Simulation summary

optB88-vdW//rev-vdW-DF2 predicts that B/Ni(111) adlayer system with atomic B (0.85 nm² of surface per periodic cell) (remark: not checked against measurements; lies above a mixture of thinner and denser layers in rev-vdW-DF2) has a mean formation energy per adsorbate (16.5 per nm², against BH3(g) and H2(g)) of -0.95 eV and a mean formation energy per adsorbate (18.9 per nm², against BH3(g) and H2(g)) of -0.99 eV.

ωB97M-V//r2SCAN+rVV10 gives the reaction O-H* + Zr(NMe2)4 → O-Zr(NMe2)3* + HNMe2 (first ligand exchange) on hydroxylated monoclinic-phase ZrO₂ (001), bridging OH site density 7.5 per nm² (cell cross-section 1.07 nm² parallel to the surface) (remark: not checked against measurements; crowded by its periodic images) an adsorption energy before reaction (negative if bound) of -2.67 eV.

LDA predicts that Hf₀.₅Zr₀.₅O₂ (polar orthorhombic, Pca2_1) co-doped with Al on 12.5% and Ti on 6.25% of cation sites, with charge-compensating vacancies on 3.12% of the O sublattice (no applied stress, Hf₁₃Zr₁₃Al₄Ti₂O₆₂ quasirandom supercell (one configuration), homogeneous reversal via polar-spacer layer interchange) (remark: the same calculation in r2SCAN+rVV10 missed its lab check; a more distorted form of the stress-free polar phase is lower; real films switch at far lower fields) has an intrinsic coercive field from the path's steepest slope (forward) of 9.3 MV/cm and an intrinsic coercive field from the path's steepest slope (backward) of 6.8 MV/cm.

ωB97M-V//r2SCAN+rVV10 predicts that the reaction O-H* + CCTBA → O-Co2(CO)6(C6H10·H)* (CCTBA = dicobalt hexacarbonyl tert-butylacetylene) on a-SiO₂ (4.1 OH/nm²) (cell footprint 1.45 nm²) (remark: r2SCAN+rVV10 missed its lab check on barriers; its electronic state is in doubt; one patch of a glass that a learned potential made; the adsorbed and transition states count from slightly different forms of the surface; the reference surface relaxed to a lower form; the slab has a lower form) has an activation barrier (from the adsorbed state) of 1.25 eV.

ωB97M-V without VV10//ωB97X-D3(BJ) predicts that gaseous IrO2Cl2 (name: dichlorodioxoiridium) (remark: not checked against measurements) has a mean static electronic polarizability of 11.1 Å³.

ωB97M(2)//PBE0-D3(BJ) gives the gas-phase reaction VO(OtBu)3 → VO(OH)(OtBu)2 + Me2C=CH2 (remark: not checked against measurements) a reaction enthalpy at 298 K of 85.1 kJ/mol.

r2SCAN on r2SCAN+rVV10 geometries gives the reaction Hf-O + NH3 → Hf-NH2 + H-O of one molecule with one Hf-O bond in amorphous HfO2 (at one 2.04 Å bond picked as typical, with the attacked Hf bonded to 6 O, and the leaving O to 3 Hf at angles of 103° and 140° to the bond) (remark: barely checked against measurements; a learned potential made the glass; other bonds change too; probably about 0.2 eV too low, to judge by coupled cluster on molecules; the search is unsure in glasses with a metal; the attacked bond doesn't fully break; counted from a lower form of the glass) a transition-state energy (relative to the free gas and the empty glass) of 3.07 eV.

r2SCAN gives an O atom (bonded to 2 Ga and 2 Zn; 3.38 Å from the defect) at an O vacancy (charge 0; the missing O was bonded to 2 Ga and 2 Zn; nearest metals Ga at 1.6 Å, Ga at 1.7 Å, Zn at 2.6 Å, Zn at 2.8 Å and Zn at 3.3 Å) in a-GaZnO (Ga:Zn = 1:2) (remark: such values missed their lab check; a learned potential made the glass; includes a lasting rearrangement of the glass) a quadrupole coupling C_Q of ¹⁷O of -2.53 MHz and a field-gradient asymmetry η of 0.85.

PBE0-D3(BJ)/SMD//B3LYP-D4 predicts that Si–N bond cleavage in the silicon nitride cluster model Si(OH)₃-N(SiH₃)₂ by F⁻ with NH₄⁺ in aqueous solution (associative mechanism, 3 additional explicit waters, preformed etchant complex at 1 mol/L) (remark: this method missed its lab check) has a Gibbs energy of the reactant complex relative to the separated reactants (25 °C) of 11.1 kJ/mol, a Gibbs energy of the first transition state relative to the separated reactants (Si-F forms, 25 °C) of 41.3 kJ/mol, a Gibbs energy of the first intermediate relative to the separated reactants (adduct, 25 °C) of 24.3 kJ/mol, a Gibbs energy of the second transition state relative to the separated reactants (H transfer, 25 °C) of 56.5 kJ/mol, a Gibbs energy of the second intermediate relative to the separated reactants (adduct, 25 °C) of 44.5 kJ/mol and a Gibbs energy of the third transition state relative to the separated reactants (Si-N breaks and H transfer, 25 °C) of 49.7 kJ/mol.

r2SCAN ΔSCF gives Se on a lattice site neighboring Al on a lattice site in diamond cubic silicon (Fd3̄m, no. 227) (charge +1, atom: Se with 3 Si at 2.48 Å and 1 Al at 2.57 Å, part of the defect) (remark: such values missed their lab check, which had only other elements; one k-point can split like atoms by about 0.3 eV) an initial-state part of the Se 3d shift (relative to Se on Si's site at charge 0) of 0.69 eV.

r2SCAN gives Pca2₁ HfO₂ with Lu on 6.25% and Ta on 6.25% of the cation sites (no applied stress, Hf₂₈Lu₂Ta₂O₆₄ quasirandom supercell (one configuration), homogeneous reversal via polar-spacer layer interchange) (remark: the same calculation in r2SCAN+rVV10 missed its lab check; another path to the same state is lower; real films switch at far lower fields) an intrinsic coercive field from the path's steepest slope (forward) of 17.5 MV/cm and an intrinsic coercive field from the path's steepest slope (backward) of 18.3 MV/cm.

ωB97X-D3(BJ) predicts that gaseous SiCl3(OiPr)⁻ (doublet, anion of: trichloro(isopropoxy)silane) has a highest Hirshfeld spin population on one Cl atom of 0.19 and a Hirshfeld spin population on the isopropoxo ligand of 0.03.

PBEsol predicts that wurtzite Zn₀.₆₇Mg₀.₃₃O with cerium substituted on 2.08% of cation sites and a compensating cation-vacancy concentration of 2.08% of cation sites (zero pressure, one Zn₃₀Mg₁₆CeO₄₈ SQS) (remark: not checked against measurements) has a longitudinal sound speed along c at open circuit of 6.55 km/s.

ωB97M-V/SMD//B3LYP-D4 predicts that the second transition state in the aqueous cleavage of the Si-N bond of SiCl(OH)2-NHSiH3 (a cluster model of nitride with leftover Cl) by acid hydrolysis with H3O⁺ (3 further explicit waters, etchant at 1 mol/L, associative path; at this point: H transfer) has a Si-N Wiberg bond order (bond to the leaving group) of 0.44, an intrinsic atomic orbital charge on the central Si of 1.71 e and an intrinsic atomic orbital charge on the leaving N of -0.93 e.

PBEsol gives titanium nitride (Fm3̄m, no. 225) (shear plane (110), shear direction [11̄0], remaining stresses zero) (remark: not checked against measurements; in r2SCAN an instability sets in before the peak) an engineering shear strain at the peak stress of 21 %.

ωB97M-V//ωB97X-D3(BJ) predicts that the gas-phase dissociation GaMe(OtBu)⁺ → Ga(OtBu) + CH3⁺ (remark: not checked against measurements) has a dissociation energy at 0 K of 4.34 eV.